Simulation summary

With PBE, we obtain for Ni2Cu3 (C2/m) (remark: doubtful) a DOS within ~0.2 eV of EF of 0.753 states/eV per atom.
Calculations on a TiVSi4(010) slab (Amm2) (3.5 Å slab) with PBEsol yield a DOS within ~0.2 eV of EF of 1.222 states/eV per atom.
With PBE, we obtain for Ru3Cu (P-6m2) a DOS within ~0.2 eV of EF of 0.754 states/eV per atom, a ⟨vF⟩ of 4.990 10⁵ m/s, a Hill shear modulus of 124.5 GPa, a Hill-averaged Young's modulus of 319.9 GPa, an elastic modulus C11 of 483.1 GPa and an elastic modulus C12 of 158.2 GPa.
With r2SCAN, we obtain for a rock-salt InSe(110) slab (4.2 Å slab) a DOS within ~0.2 eV of EF of 0.442 states/eV per atom.
With r2SCAN, we obtain for NaAlSi (P4/nmm) a DOS within ~0.2 eV of EF of 0.094 states/eV per atom.
Calculations on the (001) surface of AuCu2Sn (Cmcm) (6.6 Å film) with PBEsol yield a DOS within ~0.2 eV of EF of 0.384 states/eV per atom.
With LDA, we obtain for a hcp Rh(0001) slab (11.0 Å slab) a DOS within ~0.2 eV of EF of 1.761 states/eV per atom.
With LDA, we obtain for a (110)-oriented slab of YPtCd (~8 Å thick) a DOS within ~0.2 eV of EF of 0.647 states/eV per atom.
With PBEsol, we obtain for a MnP-type PdSi(100) slab (13.9 Å slab) a DOS within ~0.2 eV of EF of 0.376 states/eV per atom.
Calculations on ordered Hf0.5Zr0.5N (Pmmn) with rev-vdW-DF2 yield a DOS within ~0.2 eV of EF of 0.236 states/eV per atom.
Calculations on a hexagonal close-packed Zn(0001) slab (21.6 Å slab) with r2SCAN yield a DOS within ~0.2 eV of EF of 0.171 states/eV per atom.
Calculations on Mg4Ni3 (C2/m) with PBEsol yield a DOS within ~0.2 eV of EF of 0.626 states/eV per atom.
With PBE, we obtain for the (110) surface of CoNiAl2 (P4/mmm) (8.2 Å film) a DOS within ~0.2 eV of EF of 0.541 states/eV per atom, a spin polarization ratio near the Fermi energy of 8.40 % and a largest single-site spin moment (m_max) of 0.360 μB.
Calculations on tetragonal ZrAl3 with r2SCAN+D3(BJ) yield a DOS within ~0.2 eV of EF of 0.249 states/eV per atom.
With LDA, we obtain for KHg2 (Imma) a DOS within ~0.2 eV of EF of 0.512 states/eV per atom.
Calculations on the (101) surface of L10 MnGa (P4/mmm) (10.9 Å film) with PBE yield a DOS within ~0.2 eV of EF of 0.616 states/eV per atom, a spin polarization ratio near the Fermi energy of -29.47 % and a largest single-site spin moment (m_max) of 2.977 μB.
With LDA, we obtain for a LaSbTe(100) slab (P4/nmm) (10.9 Å slab) a DOS within ~0.2 eV of EF of 0.440 states/eV per atom.
With RPBE, we obtain for a rock-salt TaC(001) slab (4.5 Å slab) a DOS within ~0.2 eV of EF of 0.358 states/eV per atom.
Calculations on the (001) surface of PtCu4 (Immm) (19.5 Å film) with r2SCAN yield a DOS within ~0.2 eV of EF of 0.362 states/eV per atom.
With PBE+D3, we obtain for SnSiGe2 (R3m) a DOS within ~0.2 eV of EF of 0.047 states/eV per atom.
Calculations on a Ge(0001) slab (P6_3/mmc) (5.0 Å slab) with r2SCAN+SOC yield a DOS within ~0.2 eV of EF of 0.284 states/eV per atom.
With PBEsol, we obtain for a B2 CoGa(110) slab (12.2 Å slab) a DOS within ~0.2 eV of EF of 0.608 states/eV per atom.
Calculations on a MoGeSi(010) slab (Cmmm) (16.2 Å slab) with PBEsol yield a DOS within ~0.2 eV of EF of 0.334 states/eV per atom.
Calculations on the (010) surface of TiNbGe4 (Amm2) (5.6 Å film) with r2SCAN yield a DOS within ~0.2 eV of EF of 0.733 states/eV per atom.
Calculations on C49-TiSi2 with RPBE yield a DOS within ~0.2 eV of EF of 0.272 states/eV per atom.
Calculations on the (0001) surface of HfSn2 (P6222) (10.1 Å film) with PBEsol (remark: doubtful) yield a DOS within ~0.2 eV of EF of 0.572 states/eV per atom.
With PBE, we obtain for an YRu2Si2(100) slab (I4/mmm) (6.2 Å slab) a DOS within ~0.2 eV of EF of 0.664 states/eV per atom.
Calculations on a WC-type TaN(11-20) slab (8.8 Å slab) with PBEsol yield a DOS within ~0.2 eV of EF of 0.517 states/eV per atom.
Calculations on a PdNiGeSi(110) slab (Pmm2) (4.6 Å slab) with PBE yield a DOS within ~0.2 eV of EF of 0.311 states/eV per atom.
With r2SCAN, we obtain for a TaW2Si6(100) slab (C2/m) (15.8 Å slab) a DOS within ~0.2 eV of EF of 0.390 states/eV per atom.
With RPBE, we obtain for a (100)-oriented slab of ordered W0.5Mo0.5Si2 (~8 Å thick ({001} of the parent tetragonal lattice)) a DOS within ~0.2 eV of EF of 0.543 states/eV per atom.
With PBE, we obtain for the (11-20) surface of TlBi2 (P6/mmm) (5.8 Å film) (remark: doubtful) a DOS within ~0.2 eV of EF of 0.398 states/eV per atom.